Simulation summary

Formula; Symmetry; Theory; g(E_F) [per eV per atom]
Mg2Nb2Ir3; R-3m, rhombohedral; r²SCAN; 0.32
V5Mo4; I4/mmm; r²SCAN; 0.89
Fe2PdPt; Cmmm, orthorhombic; r²SCAN; 0.59
Pt5Sb2; Cmcm; r²SCAN; 0.54
La2Ir2Al; Cmce, orthorhombic; r²SCAN; 0.79
Sc6CP2Se3; C2/m, monoclinic; r²SCAN; 0.36
LaMg6Si2; P4/mmm, tetragonal; r²SCAN; 0.27
Ta3Fe5B2; P4/mbm, tetragonal; r²SCAN; 0.29